Simulation summary

When an O atom (bonded to 2 In and 2 Zn; 2.71 Å from the defect) at interstitial H (charge -1; as H on metal; nearest metals Zn at 1.6 Å, Zn at 2.0 Å, In at 2.7 Å, Ga at 2.8 Å and Zn at 3.1 Å) in a-InGaZnO<sub>4</sub> obtained at a quenching rate of 270 K ps⁻¹ is calculated with r2SCAN meta-GGA (remark: such values missed their lab check; a learned potential made the glass; usually not the lowest form at this charge; includes a lasting rearrangement of the glass), the NQCC C_Q for ¹⁷O is -3.81 MHz and the η<sub>Q</sub> is 0.26.